1,3-CHD/Rh(111), 1.57 nm² cell, chd: 1,3-cyclohexadiene by rev-vdW-DF2 (remark: not checked against measurements) => mean adsorption energy per adsorbate (negative if bound) (0.6 per nm²) -2.45 eV, mean adsorption energy per adsorbate (negative if bound) (1.3 per nm²) -2.40 eV, mean adsorption energy per adsorbate (negative if bound) (1.9 per nm²) -2.37 eV, mean adsorption energy per adsorbate (negative if bound) (2.5 per nm²) -2.30 eV
gas-phase reaction InCl3(CO) → InCl3 + CO by ωB97M(2)//PBE0-D3(BJ) (remark: this method missed its lab check) => bond dissociation enthalpy at 298 K 34.1 kJ/mol
Pd₅HgSe (P4/mmm), DFT-r2SCAN optimised crystal structure by r²SCAN + spin-orbit coupling => ballistic conductance per area (across the (001) plane) 0.267 ×10¹⁵ S/m², ballistic conductance per area (across the (100) plane) 0.270 ×10¹⁵ S/m², ballistic conductance per area (across the (110) plane) 0.278 ×10¹⁵ S/m², ballistic conductance per area (across the (101) plane) 0.283 ×10¹⁵ S/m², ballistic conductance per area (across the (111) plane) 0.278 ×10¹⁵ S/m²
beta-Si₃N₄, erbium at the silicon position (Er_Si), charge state -1, free-carrier scattering neglected, directionally averaged by PBEsol (partly with r²SCAN force constants) + T-matrix and Boltzmann transport (remark: the same calculation in r2SCAN missed its lab check on dopants that give free carriers; the defect's scattering is probably a little low; rough, as it's largely extrapolated to long waves; this method makes the pure crystal's conductivity far too high) => lattice thermal conductivity at 300 K (1e21 defects/cm³) 11.8 W/(m K)
clean (110) surface of molybdenum, reaction Mo(cht)(CO)3 → Mo(cht)(CO)2* + CO* (Mo(cht)(CO)3 = tricarbonyl(cycloheptatriene)molybdenum), cell footprint 1.12 nm² by RPBE//r²SCAN+rVV10 (remark: r2SCAN+rVV10 missed its lab check on barriers; a higher saddle may lie on the way; the adsorbed molecule has a nearly broken bond) => activation barrier (from the adsorbed state) 0.28 eV
Cu on W's site in free-standing monolayer 2H-WS2 by dielectric-dependent range-separated hybrid r²SCAN (remark: such values missed their lab check) => transition level above valence band (-1/-2) 2.83 eV, transition level below conduction band (-1/-2) 0.10 eV, transition level relative to the vacuum level (-1/-2) -3.60 eV
hydrolysis of Si(NH₂)₃–NHSi(CH₃)₃ (a cluster mimicking SiCN) at the Si–N bond promoted by H₃PO₄(aq), plus 3 explicit H2O, etchant conc. 1 M, proceeding associatively by ωB97M-V/SMD//B3LYP-D4 (remark: this method missed its lab check) => Gibbs energy of the product complex relative to the separated reactants (25 °C) -118.3 kJ/mol
clean (111) surface of copper, trimethylaluminium adsorbed, cell footprint 0.88 nm² by RPBE//r²SCAN+rVV10 (remark: not checked against measurements) => molecular adsorption energy (negative if bound) 0.38 eV
bare TiSi₂ (C54) (001), MoO2Cl2 adsorbed on a full inhibitor layer of (dimethylamino)trimethylsilane (bound by SiMe3(NMe2) → SiC3H9* + C2H6N*; 1.3 per nm²), cell footprint 1.57 nm², gas pressure set to 10 Pa by transition-state theory on rev-vdW-DF2//r²SCAN+rVV10 (remark: not checked against measurements; the slab has a lower form; with estimated vibrations) => log10 of the equilibrium fractional coverage by the intact molecule, ignoring reactions (400 °C) 0.0
bare W(110) versus amorphous Si₃N₄ with surface densities of 4.3 nm⁻² NH₂ and 4.3 nm⁻² NH, initial uptake of tetrakis(dimethylamido)hafnium after the inhibitor thiophene (100 Pa; a layer with a one-molecule gap in each cell wherever it stays), precursor gas at 10 Pa by transition-state theory on r²SCAN+rVV10 (no better than guessing on published processes) (remark: this method missed its lab check on sticking probabilities; first steps on ideal surfaces, not a film's selectivity; one patch of a glass that a learned potential made; the slab has a lower form; this approach missed its lab check on selectivity; uptake on W(110) is rough) => log10 of the uptake rate on W(110) over that on Si3N4 (150 °C) -3.3, log10 of the uptake rate on W(110) over that on Si3N4 (250 °C) -3.0, log10 of the uptake rate on W(110) over that on Si3N4 (350 °C) -2.6
the gas-phase reaction ZnCl(NMe2) → ZnHCl + MeN=CH2 by r²SCAN-D4//PBE0-D3(BJ) (remark: not checked against measurements) => activation enthalpy at 298 K (one step) 168.0 kJ/mol
OH-terminated α-Al₂O₃(0001) with 15.3 bridging OH nm⁻², band of the O-H stretch of OH bonded to two Al (one mode per cell) at the reacting site before the step O-H* + O-MoF5* → (O)2MoF4* + HF (earlier: MoF6 binds at O-H and loses F as HF), cell covering 1.4 square nanometres by rev-vdW-DF2 (remark: not checked against measurements) => infrared intensity (per cell, field normal to the surface) 12 km/mol